Calculated properties

| Compound | Symmetry | Case | Functional | Result |
|---|---|---|---|---|
| orthorhombic Cu2GeSeTe2 | Cmc21, #36 | neutral point defect Vac_Te, 36-atom cell | r2SCAN | average nearest-neighbor outward relaxation at the defect site 0.302 Å; maximum host-atom displacement 0.629 Å |
| Sn2Se3Te | Pm | - | r2SCAN+D3(BJ) | calculated energy gap between occupied and unoccupied states 0.129 eV |